vdW-DF3-opt2 predicts that trigonal Ba$_3$SnTi$_2$O$_9$ (P$\bar{3}$m1, No. 164) has a reciprocal of the direction-averaged inverse hole effective mass of 1.130 m_e.
PBEsol predicts that trigonal GaAl$_3$B$_2$P$_6$ (P3m1, No. 156) has an electron effective mass of 0.41 m_e.
r2SCAN predicts that cubic TiNi$_3$ (Pm$\bar{3}$m, No. 221) (on the lattice of TiIr3) has an average nearest-neighbor distance of 2.728 angstrom and an average nearest-neighbor distance at the 12-coordinate Ni site of 2.728 angstrom.
r2SCAN gives rhombohedral PbB$_2$HfS$_6$ (R$\bar{3}$, No. 148) an electron effective mass of 0.44 m_e.
LAK predicts that fcc silver (+1.5% biaxial strain in the (111) plane) has a basal-plane resistivity scaling figure of merit (ρ$_{0λ}$) of 9.239 10⁻¹⁶ Ω m², a c-axis resistivity scaling figure of merit (ρ$_{0λ}$) of 9.120 10⁻¹⁶ Ω m², a strain energy of 3.472 meV/atom and an avg. in-plane stress (+ = tension) of 1.657 GPa.
As measured, unstrained CuO (monoclinic, C2/c) has a density of 6.45 g/cm³ (293 K). r2SCAN predicts that tetragonal CuO (cupric oxide) (P4$_2$/mmc, No. 131) (-1.6% uniaxial strain along [100]) has a lattice constant c of 5.146 angstrom, a calculated density of 6.202 g/cc, an average nearest-neighbor distance of 1.926 angstrom, a minimum first-shell coordination distance d$_{min}$ of Cu of 1.923 angstrom, a longest Cu–neighbour distance in the first coordination sphere of 1.937 angstrom and a ⟨ε$_⊥$⟩ of 0.406 %.
r2SCAN gives Ga3P2As (Pmn21) a speed of sound (shear waves, polycrystal) of 3.461 km/s and an elastic Debye temperature θ$_D$ of 413.4 K.
HSE06 predicts that rhombohedral Pb$_2$Sn$_2$SeTe$_3$ (R3m, No. 160) (+0.5% biaxial strain in the (0001) plane) (remark: doubtful: the cells may differ in a second way, such as a distortion that only some of them made, so their differences needn't come from the stated change; without LO-TO splitting) has a top zone-centre optical mode of 139 cm⁻¹.